{"compound": "restructured, hydroxylated tetragonal-phase SrTiO3(001) slab, SrO-terminated, with OH bridging pairs of Sr and lattice OH, with 1.7 HF per square nanometre adsorbed", "system": "surface unit cell of 1.21 nm²", "method": "r2SCAN+rVV10", "remark": "from a provisional projection", "mean F-Sr ICOHP for added F bonded to 2 Sr [eV]": -0.96, "average F–Sr ICOBI of added F atoms coordinated to 2 Sr": 0.11}